Simulation summary

Compound  Space group  Case  Functional  Magnetic ordering temperature TC (force theorem) [K]  measured
GaCo₄Mn₂As  P4/mmm, No. 123  transition: Curie  PBE force theorem, Monte Carlo  919  -
Fe2P-type FeMnP  -  transition: Curie  PBE force theorem, Monte Carlo  916  -
YCo5  Imma  transition: Curie  PBE force theorem, Monte Carlo  1004  YCo5 (P6/mmm): Curie temperature = 977 K
PtNi₂Co  I4/mmm, No. 139  transition: Curie  PBE force theorem, Monte Carlo  896  -
Ni₄MnLa  Cmmm, No. 65  transition: Curie  PBE force theorem, Monte Carlo  339  -
Co₅Mn₂Sb  I4₁/amd, No. 141  transition: Curie  PBE force theorem, Monte Carlo  1092  -
β-manganese monoboride  -  transition: Curie  PBE force theorem, Monte Carlo  937  Curie temperature = 578 K
IrCoMnSi  F4̄3m, No. 216  transition: Curie  PBE force theorem, Monte Carlo  1030  -